Calculated properties

According to DFT-LDA, InPd2Zn (P4/mmm) has a theoretical band gap E_g of 0.00 eV.
According to SCAN, AlRuTi (Amm2) has a cell volume per atom of 15.1 Å^3/atom.
At the DFT (PBEsol) level, PbNa2Ge2Te4 (C2/m) shows a cell volume per atom of 28.9 Å^3/atom.
At the PBEsol+DMFT level, Fe2Al3Si (Fd-3m) shows a theoretical band gap E_g of 0.00 eV.
According to DFT (PBEsol), BSiAsN4 (R3) has a cell volume per atom of 13.1 Å^3/atom.
At the r2SCAN meta-GGA level, Pb5ZnSe5Te (P3) shows a theoretical band gap E_g of 0.81 eV.
According to DFT (PBEsol), ordered InGaS0.5Te2.5 (Cm) has a cell volume per atom of 31.2 Å^3/atom.
In the lab, PbU (phase not stated) shows a formation enthalpy of -37.6 kJ/mol (298 K). According to HSE06 hybrid DFT, PbU (Pm-3m) has a formation energy per atom of -0.14 eV per atom.
According to rev-vdW-DF2, ordered Hf0.25Zr0.25Ti0.5Se0.5Te1.5 (Pm) has a formation energy per atom of -0.89 eV per atom.
At the HSE06+D3 level, Kr (P63/mmc) (remark: without LO-TO splitting) shows a maximum zone-center phonon frequency (no LO-TO splitting) of 39 cm^-1.
According to PET-MAD-S 1.6+D3(BJ) (machine-learned potential), BiAuTe (C2/c) (+2.4% biaxial strain in the (001) plane) (remark: doubtful: it relaxed to a cell whose proportions differ from the given one's by over 8%) has a cell volume per atom of 28.5 Å^3/atom.
According to r2SCAN meta-GGA, ordered Sc0.125Al0.75Ga0.125N (P3m1) has a cell volume per atom of 11.0 Å^3/atom.
At the r2SCAN meta-GGA level, AlB2-type MgB2 (P6/mmm) shows an average DOS within approximately ±0.2 eV of the Fermi level of 0.218 states/eV per atom and a Fermi velocity averaged over the Fermi surface of 8.812 10⁵ m/s.
At the HSE06 hybrid DFT level, Y3ScGa4O12 (Pm) shows a theoretical min. direct gap of 5.849 eV, a shear modulus (VRH average) of 91.82 GPa, a Young's modulus E in the Hill approximation of 239.2 GPa, an isotropic Poisson ratio (VRH) of 0.302, a speed of sound (longitudinal, polycrystalline) of 7.310 km/s and a polycrystalline transverse sound velocity of 3.891 km/s.
According to DFT-LDA, Cu4AuU (F-43m) (+1.6% uniaxial strain along [001]) (remark: not the ground state) has a total magnetic moment per atom of 0.20 Bohr magnetons per atom.
At the r2SCAN meta-GGA level, SnLi2F6 (P312) shows a formation energy per atom of -2.96 eV per atom.
According to optB88-vdW, AlNi6Ti5 (Immm) (remark: doubtful: it includes the strain energy of another functional's geometry) has a formation energy per atom of -0.44 eV per atom.
At the r2SCAN meta-GGA level, Ir3CoGe2 (P-6m2) (on the lattice of PtIr3Ge2) shows an average DOS within approximately ±0.2 eV of the Fermi level of 0.635 states/eV per atom.
According to MS0, GeSiO4 (Fdd2) has a m_e* of 0.49 m_0.
According to HSE06 hybrid DFT, Al3Fe4Mn (P4/mmm) (remark: doubtful: it relaxed to a cell whose proportions differ from the given one's by over 8%) has a total magnetic moment per atom of 1.85 Bohr magnetons per atom.
According to r²SCAN+rVV10, YTiNi (Pnma) (on the lattice of ScTiNi) has an average DOS within approximately ±0.4 eV of the Fermi level of 0.770 states/eV per atom.
According to DFT (PBEsol), Li2MgCoN2 (R3m) (remark: not the ground state) has a cell volume per atom of 9.3 Å^3/atom.
According to r2SCAN meta-GGA, Ni5Co2Sn (I4/mmm) (remark: doubtful: it includes the strain energy of another functional's geometry) has a formation energy per atom of -0.03 eV per atom.
According to DFT (PBEsol), ordered Ga0.5Al0.5As (P3m1) has a minimum optical phonon frequency ω_min at the Γ point (imaginary modes negative) of 39.66 cm^-1.